Simulation summary

geikielite (MgTiO3) (R-3) was studied in r2SCAN with the gap of HSE06, with independent particles, where its largest principal value of the long-wavelength refractive index n∞ equals 2.10 and its WDD single-effective-oscillator energy Eo equals 8.4 eV.
CoNi3Si8 (C2/m, monoclinic) was studied in r2SCAN, where its V/N equals 12.7 Å3/atom.
Within r2SCAN+rVV10, K2NaSbS4 (I-42m, tetragonal) is found to have a theoretical density of 2.80 g/cm^3 and a cohesive energy per atom of 3.30 eV/atom.
Within HSE06, CaCuTeF (P4/nmm, tetragonal) is found to have a theoretical direct band gap of 2.74 eV.
Within PBEsol, from the optical spectrum, Ba2Pd (P4_2/mnm, tetragonal) (wavelength: 633, thickness: 10) is found to have a plasma frequency of the Drude term of 1.90 eV.
Within r2SCAN, Ga4TiO8 (C2/m, monoclinic) is found to have a shear modulus G of 79 GPa and a tensile modulus of 206 GPa.
Within strained cells' stresses (r2SCAN+rVV10), I-copper tungsten selenide (temperature: 900, bands: hse06, carriers: electrons, doping: 19) is found to have a P-wave modulus (AMSET input) of 55 GPa.
pyrite-type magnesium fluoride was studied in r2SCAN, where its theoretical density equals 3.44 g/cm^3, its energy relative to competing phases equals 57 meV/atom and its cohesive energy per atom equals 4.93 eV/atom. As measured, MgF2 (P42/mnm) has a density of 3.18 g/cm³ (Irtran 1) and a cohesive energy of 363.7 kcal/mol (298 K).
Within r2SCAN, Ni2PdP (Cmcm, orthorhombic) is found to have a bulk elastic modulus of 202 GPa.
ScGeSbTe4 (Pnma, orthorhombic) (temperature: 900, bands: hse06, carriers: holes, doping: 19) was studied in r2SCAN's bands fitted to HSE06's (with spin-orbit coupling), where its HSE06+SOC band gap of the bands used equals 0.42 eV.
Within r2SCAN+rVV10, K2ZnV2O7 (P42/mnm) is found to have a shear modulus G of 19 GPa and a tensile modulus of 49 GPa.
CaCu4N2 (P4_2/mnm, tetragonal) (start: r²SCAN) was studied in G₀W₀@r2SCAN, where its G0W0 quasiparticle lifetime of electrons 2 eV above the Fermi level equals 7.5 fs, its inelastic mean free path (IMFP) of 2 eV electrons from G₀W₀ equals 2.9 nm, its hot-hole lifetime at 2 eV (G0W0) equals 4.5 fs, its inelastic mean free path (IMFP) of 2 eV holes from G₀W₀ equals 0.5 nm and its inelastic mean free path (IMFP) of 5 eV electrons from G₀W₀ equals 1.0 nm.
TiSn3O8 (Pc) was studied in HSE06, where its V/N equals 11.6 Å3/atom.
Within r2SCAN, ordered Mg0.75Hg0.25Se (P-43m, cubic) is found to have a theoretical density of 4.54 g/cm^3, an energy relative to competing phases of 12 meV/atom and a cohesive energy per atom of 3.12 eV/atom.
mercuric iodide (P6_3/mmc, hexagonal) was studied in G₀W₀@r2SCAN (with r2SCAN's spin-orbit coupling added), where its theoretical G0W0+SOC direct band gap equals 1.32 eV and its theoretical energy of the minimum direct gap above Eg in G₀W₀ with SO coupling equals 0.02 eV.
lead iron tantalate (R3, rhombohedral) was studied in r2SCAN+U, where its enthalpy of formation equals -2.10 eV/atom.